Calculations on BaCa2Zn (space group Immm) with r2SCAN meta-GGA yield an average net Bader charge per Ba atom of 0.87 e, an average net Bader charge per Ca atom of 0.75 e and an average net Bader charge per Zn atom of -2.37 e.

Calculations on I1 K4 P1 (space group Pnma) with r2SCAN+rVV10 yield an average net Bader charge per K atom of 0.73 e, an average net Bader charge per P atom of -2.06 e and an average net Bader charge per I atom of -0.88 e.